{"compound": "Al4CO4", "space_group": "Cmc21", "system": "under biaxial strain of +1% in the (001) plane, other dimensions fixed", "method": "r2SCAN+D3(BJ)-ATM", "calculated bandgap energy [eV]": 4.3}
{"compound": "Sc4InGeC2", "space_group": "P-6m2", "method": "PBEsol", "frequency of the lowest Γ-point optical mode (negative values denote imaginary frequencies) [1/cm]": 61.88}
{"compound": "ordered MgGe0.5Si0.5As2", "space_group": "I-4", "method": "CAM-B3LYP", "calculated bandgap energy [eV]": 4.4}
{"compound": "ordered In0.5Al0.5P", "space_group": "P-4m2", "method": "GFN1-xTB (tight binding)", "remark": "without LO-TO splitting", "maximum zone-center phonon frequency (no LO-TO splitting) [1/cm]": 377}